DFT results

Calculations on Y₂CoIr₂Rh in C2/m with DFT (r2SCAN) yield a density of states within about 0.4 eV of the Fermi level of 0.894 states/eV per atom, a shear modulus (Hill average) of 72.48 GPa, a Young's modulus (Hill average) of 192.2 GPa, a highest zone-centre vibration of the computed cell of 242.4 cm⁻¹, an energy of mixing from Y2Ir3Rh and Y2Co3Rh in the R-3m structure of 15.05 meV/atom and a Poisson's ratio (Hill average) of 0.326. Calculations on Ba8Sr6Ir in R-3 with rev-vdW-DF2 yield a density of states within about 0.4 eV of the Fermi level of 1.324 states/eV per atom. With DFT (r2SCAN), we obtain for Zr₂Mo₃Ge₄ in P2₁/c a density of states within about 0.4 eV of the Fermi level of 0.613 states/eV per atom. Calculations on the neutral palladium vacancy in Ti₄Fe₃Pd in P4/mmm (periodic cell with 32 atoms) with optB88-vdW yield a density of states within about 0.4 eV of the Fermi level of 0.915 states/eV per atom, a spin polarisation near the Fermi level of 12.08 %, a net spin moment of the cell of 1.082 μB and a largest spin moment on one atom of 0.414 μB. With DFT (PBEsol), we obtain for CaNbIr₂Al in I4̄m2 a density of states within about 0.4 eV of the Fermi level of 0.719 states/eV per atom. Calculations on Ag3Br2Cl2 in P-1 with r²SCAN+SOC yield a density of states within about 0.4 eV of the Fermi level of 0.392 states/eV per atom. With DFT (r2SCAN), we obtain for PdAu₂In in I4̄m2 a density of states within about 0.4 eV of the Fermi level of 0.336 states/eV per atom. With TM, we obtain for a tantalum substitutional on strontium (site 1 of 2) in Sr₃SbO₆ in R3̄ (site fraction 1/12) a density of states within about 0.4 eV of the Fermi level of 0.446 states/eV per atom.